compound  system  theory  remark  result
hydroxylated monoclinic ZrO<sub>2</sub>(-111) surface (4.5 bridging OH/nm²)  surface Zr atom (bonded to 7 O and H; 1.7 Å below the adsorbate-free surface's top heavy atom) beside intact adsorbed trisilylamine, coverage 0.75 per nm²  HSE06 ΔSCF on r2SCAN+rVV10 geometries  its lab check passed, but had no case like this; less sure for a transition metal in a compound  Zr 3d5/2 binding energy shift relative to the substrate peak 0.11 eV
Ir(C<sub>2</sub>H<sub>4</sub>)<sub>2</sub>(acac)* on Ir(111) with 6.2 pre-adsorbed CH<sub>3</sub>* per nm²  1.61 nm² cell, acac: acetylacetonate  RPBE//rev-vdW-DF2  the same calculation in rev-vdW-DF2 missed its lab check on clean surfaces  adsorption energy ΔE<sub>ads</sub> (exothermic negative) 0.35 eV
Al(N(CH<sub>3</sub>)<sub>2</sub>)F<sub>2</sub>* decomposition to Al(N(CH<sub>3</sub>)<sub>2</sub>)F* + F* over the Al/Ru-terminated (110) surface of RuAl  -  rev-vdW-DF2  this method puts whole depositions too far uphill  surface reaction energy ΔE, each adsorbate in its own cell 0.63 eV
the gas-phase dissociation Se(NH2)(NHtBu) → Se(NH2) + NHtBu  -  PBE0-D3(BJ)//ωB97X-D3(BJ)  not checked against measurements  bond strength (BDE, 0 K) 2.11 eV